Simulation summary

- gas-phase dissociation PCl2(SMe)⁺ → PCl2⁺ + SMe: ωB97M-V//ωB97X-D3(BJ) (remark: not checked against measurements) E_diss at 0 K 2.20 eV
- the gas-phase reaction SnH3(NEt2) → SnH2(NEt2) + H: r²SCAN-D4//PBE0-D3(BJ) enthalpy of bond dissociation at 298 K 277.1 kJ mol⁻¹
- Al at the Σ17 (410)[001] symmetric tilt grain boundary in fcc Cu, one solute atom per 0.79 nm²: PBEsol (remark: only its sign in r2SCAN was checked against measurements) change in Griffith work of interfacial separation per solute atom (Rice-Wang, negative if embrittling), solute kept at the site where cleavage finds it 0.13 eV
- rs-GaN with 18.8% Ti and 6.25% charge-compensating vacancies on the cation sites, stress-free, one quasi-random Ga36Ti9N48 cell: HSE06 on r²SCAN+rVV10 geometries (remark: the same calculation in r2SCAN+rVV10 missed its lab check) relative energy with respect to the wurtzite phase 548.4 meV per formula unit